DFT results

* ScZrP2 in P4/mmm: BEEF-vdW lowest zone-centre optic mode frequency (negative when imaginary) 133.7 cm⁻¹
* Pb3Sn3Se2Te4 in C2/m, -1.5% biaxial strain in the (010) plane: r2SCAN lowest zone-centre optic mode frequency (negative when imaginary) -44.00 cm⁻¹
* RhCu$_2$ in P$\bar{3}$m1, No. 164: PBEsol lowest zone-centre optic mode frequency (negative when imaginary) 102.0 cm⁻¹, phonon resistivity ρ$_{ph}$ perpendicular to c at T = 300 K 9.731 micro-ohm cm, phonon resistivity ρ$_{ph}$ parallel to c at T = 300 K 7.540 micro-ohm cm, EPC constant λ 0.264, electronic mean free path at T = 300 K 9.586 nm
* gamma-Si3N4 in Fd-3m: PBEsol lowest zone-centre optic mode frequency (negative when imaginary) 310.0 cm⁻¹, Tr(κ$_L$)/3 at 300 K 118.7 W/mK, isotropic average of the lattice thermal conductivity tensor at 300 K in the absence of isotopic disorder 122.3 W/mK [experimental value: Si3N4 (P63/m): thermal conductivity = 30 W/(m K) (ceramic, hot-pressed with sintering aids)]
* Mn$_2$CoSn in F$\bar{4}$3m, No. 216, -1% biaxial strain in the (111) plane: r2SCAN lowest zone-centre optic mode frequency (negative when imaginary) 138.4 cm⁻¹
* CrSi2-type TaGe$_2$: rev-vdW-DF2 lowest zone-centre optic mode frequency (negative when imaginary) 70.31 cm⁻¹
* ScNi$_2$Ge$_2$ in I4/mmm, No. 139: SevenNet-0 (machine-learned potential) lowest zone-centre optic mode frequency (negative when imaginary) 64.22 cm⁻¹
* CaRu$_2$Ge$_2$ in I4/mmm, No. 139: optB88-vdW lowest zone-centre optic mode frequency (negative when imaginary) 113.3 cm⁻¹
* NiAs-type PtSn in P6$_3$/mmc, No. 194, -1.5% biaxial strain in the (0001) plane: HSE06 lowest zone-centre optic mode frequency (negative when imaginary) 85.72 cm⁻¹
* TaCr$_2$ in Fd$\bar{3}$m, No. 227: r2SCAN lowest zone-centre optic mode frequency (negative when imaginary) 154.8 cm⁻¹
* Ni$_2$Sn in Fd$\bar{3}$m, No. 227: HSE06 lowest zone-centre optic mode frequency (negative when imaginary) -42.44 cm⁻¹
* Ba$_2$Au in P$\bar{3}$m1, No. 164, +3% shear strain between [11-20] and [0001]: r2SCAN lowest zone-centre optic mode frequency (negative when imaginary) 57.01 cm⁻¹
* ordered ZnS$_{0.4}$Se$_{0.2}$Te$_{0.4}$ in Cm, No. 8, -1% biaxial strain in the (001) plane: PBEsol lowest zone-centre optic mode frequency (negative when imaginary) 47.40 cm⁻¹
* TaTiSiC3 in P3m1: MACE-MPA-0 (machine-learned potential) lowest zone-centre optic mode frequency (negative when imaginary) 85.81 cm⁻¹
* ordered In$_{0.5}$Ga$_{0.5}$Se in P3m1, No. 156: HSE06+D3 lowest zone-centre optic mode frequency (negative when imaginary) 12.59 cm⁻¹
* Rb$_2$CdGeS$_4$ in I$\bar{4}$, No. 82: MACE-MPA-0 (machine-learned potential) lowest zone-centre optic mode frequency (negative when imaginary) 38.09 cm⁻¹
* Hf$_2$ZrSSe$_5$ in Cm, No. 8, +2% biaxial strain in the (001) plane, other dimensions held: HSE06+D3 lowest zone-centre optic mode frequency (negative when imaginary) 55.37 cm⁻¹
* ordered Sr$_{0.25}$Ca$_{0.75}$S in P4/mmm, No. 123, +1.5% uniaxial strain along [110]: PET-OMat-S (machine-learned potential) lowest zone-centre optic mode frequency (negative when imaginary) 72.75 cm⁻¹
* ordered Mg$_{0.6}$Zn$_{0.4}$Se in I$\bar{4}$m2, No. 119: PBEsol lowest zone-centre optic mode frequency (negative when imaginary) 31.36 cm⁻¹, mean clamped-ion dielectric constant 5.671, polarization-averaged long-wavelength refractive index 2.381
* Ge$_7$C in Pmm2, No. 25: HSE06 lowest zone-centre optic mode frequency (negative when imaginary) 73.12 cm⁻¹
* KGaO$_2$ in Pna2$_1$, No. 33: MACE-MPA-0+D3(BJ) (machine-learned potential) lowest zone-centre optic mode frequency (negative when imaginary) 62.28 cm⁻¹
* ScAuOSe in Cmme, No. 67: HSE06 lowest zone-centre optic mode frequency (negative when imaginary) -35.99 cm⁻¹
* antiperovskite La$_3$AlN: MACE-MPA-0 (machine-learned potential) lowest zone-centre optic mode frequency (negative when imaginary) 44.31 cm⁻¹
* PdV$_2$O$_6$ in P$\bar{1}$, No. 2, on the lattice of CuV2O6: MACE-MPA-0 (machine-learned potential) lowest zone-centre optic mode frequency (negative when imaginary) 96.50 cm⁻¹